Calculated properties

Calculations on PtSe<sub>4</sub> in P2<sub>1</sub>/c, monoclinic (temperature: 600 K) with r²SCAN+rVV10 (remark: metallic, and in good metals electrons carry most of the heat; the lattice part leaves out scattering by electrons, so may be too high) yield a lattice thermal conductivity of 2.6 W/(m K), an isotopically pure lattice thermal conductivity of 2.6 W/(m K), a lattice thermal conductivity in 100 nm grains of 1.9 W/(m K), a lattice thermal diffusivity of 1.5 mm²/s, an isochoric heat capacity of 1.80 MJ/(m³ K) and a heat capacity weighted anharmonic linewidth percent of frequency of 2.0.